{"compound": "Si(100)-(2×1):H with one H on each dimer atom", "system": "etch step (*Ge)2(*SiH)SiF + HF(g) → (*Ge)(*SiH)SiF2 + *GeH (HF breaking the Si-Ge back bond; Ge in place of two of the site's Si neighbours), 1.18 nm² surface cell", "method": "transition-state theory on HSE06-D3(BJ)//r²SCAN+rVV10", "remark": "r2SCAN+rVV10 missed its lab check on barriers", "lg(r/s⁻¹) per free surface site at 25 °C, starting from the gas at a pressure of 1 Torr": -18.2, "lg(r/s⁻¹) per free surface site at 250 °C, starting from the gas at a pressure of 1 Torr": -9.1, "lg(r/s⁻¹) per free surface site at 600 °C, starting from the gas at a pressure of 1 Torr": -4.2, "log10 of the first-order rate constant in s⁻¹ for reaction of the adsorbed reactant at 25 °C": -13.4, "log10 of the first-order rate constant in s⁻¹ for reaction of the adsorbed reactant at 250 °C": -2.4, "log10 of the first-order rate constant in s⁻¹ for reaction of the adsorbed reactant at 600 °C": 3.4}
{"compound": "α-quartz SiO2(0001) slab at a geminal hydroxyl coverage of 9.7 OH/nm²", "system": "etch step (*O)2SiF2 + H2(g) → (*O)SiHF2 + *OH (H2 breaking the Si-O back bond), 1.44 nm² surface cell", "method": "transition-state theory on RPBE//r²SCAN+rVV10", "remark": "r2SCAN+rVV10 missed its lab check on barriers; a higher saddle may lie on the way; a lower path may exist", "log10 of the rate of passage through the TS in s⁻¹ per free site from the gas-phase reactant at 1 Torr and 25 °C": -40.5, "log10 of the rate of passage through the TS in s⁻¹ per free site from the gas-phase reactant at 1 Torr and 250 °C": -21.4, "log10 of the rate of passage through the TS in s⁻¹ per free site from the gas-phase reactant at 1 Torr and 600 °C": -11.3}
{"compound": "bare amorphous Al2O3 surface", "system": "ligand transfer O* + SO2Cl2 → O-SO2Cl* + Cl*, which hands Cl to a top Al atom (originally bonded to 3 O), 1.11 nm² surface cell", "method": "transition-state theory on RPBE//r²SCAN+rVV10", "remark": "not checked against measurements; a higher saddle may lie on the way; one patch of a glass that a learned potential made", "lg(r/s⁻¹) per free surface site at 150 °C, starting from the gas at a pressure of 1 Torr": -6.2, "lg(r/s⁻¹) per free surface site at 250 °C, starting from the gas at a pressure of 1 Torr": -4.9, "lg(r/s⁻¹) per free surface site at 350 °C, starting from the gas at a pressure of 1 Torr": -4.0}
{"compound": "a-Si3N4 (4.3 F nm⁻², 4.3 NH nm⁻²)", "system": "etch step (*N)3SiF + COF2(g) → (*N)2SiF2 + *N(COF) (COF2 breaking the Si-N back bond), at the Si atom initially bonded to one F (1.58 Å) and three N (1.73, 1.77, 1.80 Å), 1.77 Å bond cleaved, 1.16 nm² surface cell", "method": "transition-state theory on RPBE//r²SCAN+rVV10", "remark": "r2SCAN+rVV10 missed its lab check on barriers; its edge-sharing tetrahedra may be unusually reactive; one patch of a glass that a learned potential made; one site of one small amorphous model; the surface is metastable, as it has a lower form", "log10 of the rate of passage through the TS in s⁻¹ per free site from the gas-phase reactant at 1 Torr and 25 °C": -26.7, "log10 of the rate of passage through the TS in s⁻¹ per free site from the gas-phase reactant at 1 Torr and 250 °C": -15.2, "log10 of the rate of passage through the TS in s⁻¹ per free site from the gas-phase reactant at 1 Torr and 600 °C": -9.0}
{"compound": "bare Si(001)-2×1 surface", "system": "reaction SnH4(g) → SnH3* + H* (dissociative adsorption) at the two atoms of one dimer (bare Ge and bare Ge), 2.36 nm² surface cell", "method": "transition-state theory on RPBE//r²SCAN+rVV10", "remark": "r2SCAN+rVV10 missed its lab check on barriers", "log rate (base 10, s⁻¹ per free site) with the gas at 1 Torr as the initial state, at 400 °C": 0.8, "log rate (base 10, s⁻¹ per free site) with the gas at 1 Torr as the initial state, at 600 °C": 1.2, "log rate (base 10, s⁻¹ per free site) with the gas at 1 Torr as the initial state, at 800 °C": 1.5, "log rate (base 10, s⁻¹ per free site) with the gas at 1 Torr as the initial state, at 1000 °C": 1.7}
{"compound": "Ge(111) surface with Br termination", "system": "reaction H2(g) + Br* → H* + HBr(g) (exchange with a surface group; the two bonds swap partners) at a surface Ge atom, 1.25 nm² surface cell", "method": "transition-state theory on HSE06-D3(BJ)//r²SCAN+rVV10 with a ωB97M-V cluster correction", "remark": "not checked against measurements; a higher saddle may lie on the way", "log rate (base 10, s⁻¹ per free site) with the gas at 1 Torr as the initial state, at 300 °C": -16.7, "log rate (base 10, s⁻¹ per free site) with the gas at 1 Torr as the initial state, at 400 °C": -13.7, "log rate (base 10, s⁻¹ per free site) with the gas at 1 Torr as the initial state, at 500 °C": -11.4}
{"compound": "AlN (10-10) surface, NH2:Al = 1:1 and H:N = 1:1 in the top layer, NH2 on Al and H on N", "system": "reaction N-AlMe(OiPr)* + H → N-AlMe* + iPrOH (ligand's removal by a hydrogen atom; following N-H* + AlMe2(OiPr) → N-AlMe(OiPr)* + CH4; the grafted Al is bonded to one N and one NH2 of the surface), 0.93 nm² surface cell", "method": "transition-state theory on RPBE//r²SCAN+rVV10", "remark": "not checked against measurements; the products lie above the transition state", "log rate (base 10, s⁻¹ per free site) with the gas at 1 Torr as the initial state, at 100 °C": -1.0, "log rate (base 10, s⁻¹ per free site) with the gas at 1 Torr as the initial state, at 200 °C": 0.2, "log rate (base 10, s⁻¹ per free site) with the gas at 1 Torr as the initial state, at 300 °C": 1.0, "log rate (base 10, s⁻¹ per free site) with the gas at 1 Torr as the initial state, at 400 °C": 1.5}
{"compound": "hydroxylated (-111) surface of monoclinic HfO2, bearing 2.3 terminal and 2.3 bridging OH groups per square nanometre", "system": "reaction O-Hf(C5H5)(NMe2)2* + O3 → O-Hf(NMe2)2(C5H5O3)* (oxidant's insertion; following O-H* + HfCp(NMe2)3 → O-Hf(C5H5)(NMe2)2* + HNMe2; the grafted Hf is bonded to two O of the surface), 1.31 nm² surface cell", "method": "transition-state theory on ωB97M-V//r²SCAN+rVV10", "remark": "not checked against measurements; a barrierless path may exist; its electronic state is in doubt; one determinant describes ozone poorly", "log rate (base 10, s⁻¹ per free site) with the gas at 1 Torr as the initial state, at 100 °C": -6.3, "log rate (base 10, s⁻¹ per free site) with the gas at 1 Torr as the initial state, at 200 °C": -4.6, "log rate (base 10, s⁻¹ per free site) with the gas at 1 Torr as the initial state, at 300 °C": -3.5, "log rate (base 10, s⁻¹ per free site) with the gas at 1 Torr as the initial state, at 400 °C": -2.7}
{"compound": "clean GaAs(110)", "system": "reaction Zn(CH3)2(g) → ZnCH3* + CH3* (dissociative adsorption; ZnCH3 goes to the As atom and CH3 to the Ga atom) at two bonded surface atoms (bare Ga and bare As), 1.35 nm² cell", "method": "transition-state theory on RPBE//r²SCAN+rVV10", "remark": "r2SCAN+rVV10 missed its lab check on barriers; a barrierless path may exist; a lower path may exist", "log rate (base 10, s⁻¹ per free site) with the gas at 1 Torr as the initial state, at 400 °C": -2.3, "log rate (base 10, s⁻¹ per free site) with the gas at 1 Torr as the initial state, at 550 °C": -1.6, "log rate (base 10, s⁻¹ per free site) with the gas at 1 Torr as the initial state, at 700 °C": -1.0}
{"compound": "beta-ZrF4 (100)", "system": "ligand transfer F* + HI → I* + HF, which hands I to a top Zr atom (originally bonded to 6 F), 1.54 nm² surface cell", "method": "transition-state theory on rev-vdW-DF2//r²SCAN+rVV10", "remark": "r2SCAN+rVV10 missed its lab check on barriers; a lower path may exist; the products lie above the transition state", "lg(r/s⁻¹) per free surface site at 150 °C, starting from the gas at a pressure of 1 Torr": -0.5, "lg(r/s⁻¹) per free surface site at 250 °C, starting from the gas at a pressure of 1 Torr": 0.0, "lg(r/s⁻¹) per free surface site at 350 °C, starting from the gas at a pressure of 1 Torr": 0.3, "log10 of the first-order rate constant in s⁻¹ for reaction of the adsorbed reactant at 150 °C": 5.4, "log10 of the first-order rate constant in s⁻¹ for reaction of the adsorbed reactant at 250 °C": 6.7, "log10 of the first-order rate constant in s⁻¹ for reaction of the adsorbed reactant at 350 °C": 7.6}
{"compound": "otherwise H-covered diamond(111)", "system": "reaction C2H4(g) → C2H4* (addition to dangling bonds; one C atom bonds to the bare site) at a bare C atom, a neighbouring C bears H, 0.88 nm² cell", "method": "transition-state theory on rev-vdW-DF2//r²SCAN+rVV10", "remark": "r2SCAN+rVV10 missed its lab check on barriers; a barrierless path may exist", "log rate (base 10, s⁻¹ per free site) with the gas at 1 Torr as the initial state, at 700 °C": 1.7, "log rate (base 10, s⁻¹ per free site) with the gas at 1 Torr as the initial state, at 900 °C": 1.9, "log rate (base 10, s⁻¹ per free site) with the gas at 1 Torr as the initial state, at 1100 °C": 2.1}
{"compound": "bare GaN(10-10)", "system": "reaction AsH3(g) → AsH2* + H* (dissociative adsorption; AsH2 goes to the Ga atom and H to the N atom) at two bonded surface atoms (bare Ga and bare N), 1.32 nm² surface cell", "method": "transition-state theory on HSE06-D3(BJ)//r²SCAN+rVV10", "remark": "r2SCAN+rVV10 missed its lab check on barriers; a higher saddle may lie on the way", "log rate (base 10, s⁻¹ per free site) with the gas at 1 Torr as the initial state, at 700 °C": 4.0, "log rate (base 10, s⁻¹ per free site) with the gas at 1 Torr as the initial state, at 900 °C": 3.9, "log rate (base 10, s⁻¹ per free site) with the gas at 1 Torr as the initial state, at 1100 °C": 3.9, "log₁₀ of the first-order rate constant for reaction from the adsorbed state, in s⁻¹, at 700 °C": 9.5, "log₁₀ of the first-order rate constant for reaction from the adsorbed state, in s⁻¹, at 900 °C": 10.2, "log₁₀ of the first-order rate constant for reaction from the adsorbed state, in s⁻¹, at 1100 °C": 10.6}
{"compound": "(2×4) mixed-dimer phase of the bare InP(001) surface", "system": "reaction SiH4(g) → SiH3* + H* (dissociative adsorption; SiH3 goes to the P atom and H to the In atom) at the two atoms of one dimer (bare In and bare P), 2.77 nm² surface cell", "method": "transition-state theory on rev-vdW-DF2//r²SCAN+rVV10", "remark": "r2SCAN+rVV10 missed its lab check on barriers", "log rate (base 10, s⁻¹ per free site) with the gas at 1 Torr as the initial state, at 400 °C": -2.2, "log rate (base 10, s⁻¹ per free site) with the gas at 1 Torr as the initial state, at 550 °C": -1.2, "log rate (base 10, s⁻¹ per free site) with the gas at 1 Torr as the initial state, at 700 °C": -0.5}